Simulation summary

Calculations on Ni at the Σ9 (111)/(-1-15)[1-10] asymmetric tilt grain boundary in fcc Cu (one solute atom per 1.00 nm²) with r²SCAN (remark: this method missed its lab check) yield a solute segregation energy to the lowest-energy site from a substitutional site in bulk Cu (negative if bound) of 0.00 eV.